Calculated properties

boron substituted on a Si site at the CSL interface between C54-type TiSi<sub>2</sub>(001) and N-terminated TiN(111), substitutional on Si, 2.1 Å off the interface plane, area per solute 1.38 nm², surface cells matched 7:19, θ = 4.2°, ε(TiN) = -3.1% and -3.6%, a < b < c convention by r2SCAN (remark: not checked against measurements; an idealized interface, with no sites tried inside the TiN) -> solute segregation energy, referenced to a substitutional site in bulk TiSi<sub>2</sub> (negative values favour segregation) -1.80 eV
wurtzite gallium nitride (P6<sub>3</sub>mc), S-Cd pair (S<sub>N</sub>–Cd<sub>Ga</sub>), charge 0, Cs symmetry, local vibrational mode: the 3rd highest of 3, mainly a stretch of Cd-S, in a phonon gap by r2SCAN -> kinetic energy distribution (KED) fraction for the S atom in the defect 0.73, fractional contribution to the mode kinetic energy from a Ga neighbour 2.23 Å away from the S of the defect 0.07, fractional contribution to the mode kinetic energy from a Cd neighbour 2.41 Å away from the S of the defect 0.06, fraction of the mode's kinetic energy on a Ga atom 2.21 Å from the defect's S atom (larger fraction of 2 such atoms) 0.05, kinetic energy fraction of the mode localized on the smaller contributor of the 2 Ga neighbors at 2.21 Å from the defect S 0.04, angle of the mode eigenvector to the crystallographic c axis at the defect's sulfur atom 66 degrees
silicon carbide (P6<sub>3</sub>mc), Cr_Si at an a-type edge threading dislocation, 4H, Burgers vector b = 1/3⟨11-20⟩, dislocation line ∥ [0001], (1-100) glide plane, most stable core found, one defect every 10.1 Å along the dislocation by HSE06 on r2SCAN geometries (remark: not checked against measurements) -> thermodynamically stable defect charge state at the core, midgap Fermi level -1 e, most stable charge state in the bulk with the Fermi level at mid-gap 0.00 e, Fermi level above the bulk VBM at which the defect at the core changes between charge states 0 and -1 1.27 eV, +1/0 charge-state transition energy in the bulk crystal, away from the dislocation, referenced to the bulk valence band edge 0.03 eV, 0/-1 charge-state transition energy in the bulk crystal, away from the dislocation, referenced to the bulk valence band edge 2.35 eV, -1/-2 charge-state transition energy in the bulk crystal, away from the dislocation, referenced to the bulk valence band edge 3.00 eV
elementary step Si<sub>3</sub>H<sub>8</sub>* → SiH<sub>3</sub>SiH<sub>2</sub>* + SiH<sub>3</sub>* on the Si-terminated C54-TiSi<sub>2</sub>(111) slab bearing 15.4 F per nm², supercell area of 1.36 nm² by harmonic transition-state theory on rev-vdW-DF2 (remark: this method missed its lab check on clean surfaces' barriers; the layer has a lower arrangement that the search missed; the surface itself rearranges; counts from the reactant's rearranged layer; the top may be too high, as its layer is in a higher form than the reactant's; may include a further rebuilding of the surface; only an estimate, as no saddle converged) -> log10 of the reactive sticking probability at 300 °C, assuming no blocking by the layer -28.3
wurtzite-structure GaN containing 4.17 at.% strontium and 4.17 at.% hafnium relative to total cations, unstressed, one Ga<sub>44</sub>Sr<sub>2</sub>Hf<sub>2</sub>N<sub>48</sub> SQS, +P to −P along the lowest unconstrained path located, 48 f.u. switched by r2SCAN+rVV10 -> V<sub>TS</sub> per cation 24.03 Å³, c/a ratio at the saddle point 1.634, calculated E<sub>g</sub> (at the transition state) 1.66 eV
amorphous SiO<sub>2</sub> with an OH coverage of 4.1 nm⁻², etch step (*O)3Si(OH) + HCl(g) + H2O(g) → (*O)3SiCl + H2O(g) + H2O(g) (HCl replacing OH, with H2O as the proton's relay), initial first coordination shell of one Si: four O neighbors at 1.59, 1.61, 1.64, 1.65 Å, in-plane cell area 1.45 nm² by r2SCAN+rVV10 (remark: not checked against measurements; a proton is already shared or passed in the adsorbed state; one patch of a glass that a learned potential made; one site of one small amorphous model; the surface is metastable, as it has a lower form) -> total co-adsorption energy of the two molecules in the initial state, negative for binding -1.20 eV
interstitial H near the interface of SiO2 on relaxed Si0.75Ge0.25(001), Si<sub>0.75</sub>Ge<sub>0.25</sub> side of interface 1, 0.2 Å in, coordinated by 2 Si when charged +1 and by 1 Si when charged -1 by HSE06 (remark: one site in one model; a metastable level; its depth differs with its charge; this method missed its lab check; includes rebonding) -> vertical transition level relative to the valence band maximum of Si<sub>0.75</sub>Ge<sub>0.25</sub>, q = -1 → 0 -0.29 eV, lattice relaxation energy following the vertical -1 → 0 transition 0.75 eV, mass-weighted displacement ΔQ between charge states 0 and -1 11.1 amu^½ Å
an O dangling bond (backed by one Al) near the interface of amorphous Al2O3 on monolayer WSe2, 1.2 Å into the amorphous Al2O3 from interface 2 by HSE06+D3(BJ) (remark: one site in one model; one charge is only metastable; includes a wider rearrangement of the stack; not converged with the cell's size; this method missed its lab check; includes rebonding) -> mass-weighted displacement ΔQ between charge states +1 and 0 6.9 amu^½ Å
N<sub>2</sub>H<sub>4</sub>(a) → NH<sub>2</sub>NH(a) + H(a) on the Mo(321) surface with a preadsorbed bromine density of 6.3 atoms/nm², supercell area of 1.11 nm² by harmonic transition-state theory on r2SCAN+rVV10//rev-vdW-DF2 (remark: the same calculation in rev-vdW-DF2 missed its lab check on clean surfaces' barriers; the barrier may be too high, as the path starts above the reactants' lowest state; any barrier to entering the layer is left out) -> log10 of the reactive sticking probability at 300 °C, assuming no blocking by the layer 0.0
gas-phase ion-pair formation e⁻ + NiCp(OH) → NiCp⁺ + OH⁻ + e⁻ by CCSD(T)//ωB97X-D3(BJ) (remark: not checked against measurements) -> thermodynamic threshold energy at 0 K 9.25 eV
ferroelectric orthorhombic (Pca2_1) Hf<sub>0.5</sub>Zr<sub>0.5</sub>O<sub>2</sub>(001) sandwiched between RuAl(110) electrodes under short-circuit conditions, 8 cation monolayers, ordered alloy, CsCl-type RuAl adapted to the film's in-plane lattice, sharp single-domain model, polarization taken relative to cubic fluorite, top interface with 1/2 additional F per outermost cation, polarization pointing from the bottom interface toward the top by TASK on r2SCAN+rVV10 geometries (remark: not checked against measurements) -> Φ<sub>n</sub>(top interface) − Φ<sub>n</sub>(stoichiometric top interface) 0.53 eV
cubic indium phosphide (F-43m), P-N pair (P<sub>In</sub>–N<sub>P</sub>), charge +1, spin 1/2, about C3v symmetry, nucleus: P with 1 P at 2.26 Å and 3 In at 2.61 to 2.65 Å, 4.57 Å from the atom with the most spin, mean of 3 alike by HSE06 (remark: this charge is never the stable one) -> Voronoi atomic spin population ρ 0.009 electrons, PAW-sphere p spin population of the atom 0.004 electrons